DFT results

otherwise H-covered Ge(110), reaction SiH2Br2(g) → SiH2Br* + Br* (dissociative adsorption) at two bonded surface atoms (bare Ge and bare Ge), 1.36 nm² cell by r²SCAN+rVV10 => Si-Ge bond length of the newly formed bond in the product 2.40 Å, Br-Ge bond length of the newly formed bond in the product 2.36 Å